Formula & Functional & Remark & 300 °C reverse rate constant per site at unit coverages, log10(k/s⁻¹) \\
\hline
*Al(CH$_3$)$_3$F → *Al(CH$_3$)$_3$ + *F over W(110) & harmonic transition-state theory on optB88-vdW//rev-vdW-DF2 & the same calculation in rev-vdW-DF2 missed its lab check on barriers; only an estimate, as no saddle converged & 11.5 \\